DFT results

| Formula | Space group | Case | Theory | Remark | Substitution energy [eV] |
|---|---|---|---|---|---|
| In5P2As3 | Cm | Pb substituting for In (next to 3 As and 1 P), 1 in 15 | DFT-r2SCAN | - | 1.48 |
| B1 silver chloride | - | substitutional lead impurity at the silver site, 1 out of 16 | SevenNet-0 (machine-learned potential) | - | -0.99 |
| AlGaN₂ | Pmc2₁, orthorhombic | substitutional magnesium impurity at the aluminum site, 1 out of 8 | DFT-PBEsol | doubtful: it includes the strain energy of another functional's geometry | 3.28 |
| Cd₅S₂SeTe₂ | Cm, monoclinic | substitutional arsenic impurity at the tellurium site (site 2 of 2), 1 out of 6 | r²SCAN+rVV10 | doubtful: it includes the strain energy of another functional's geometry | 1.30 |
| Ag₃BiCa₃P₂ | P3, trigonal | substitutional selenium impurity at the phosphorus site (next to 3 Ag and 6 Ca), 1 out of 6 | revPBE | doubtful: it includes the strain energy of another functional's geometry | -0.19 |
| HfGeO₄ (hafnium germanate) | Pmn2₁, orthorhombic | substitutional tantalum impurity at the hafnium site, 1 out of 4 | DFT-PBEsol | doubtful | 2.26 |
| C₄NbZr₃ | R3̄m, rhombohedral | substitutional hafnium impurity at the niobium site, 1 out of 4 | PET-MAD-S 1.6 (machine-learned potential) | - | -0.91 |
| C₂SiSn | P3m1, trigonal | substitutional indium impurity at the tin site (site 2 of 3), 1 out of 9 | SevenNet-0 (machine-learned potential) | - | 0.81 |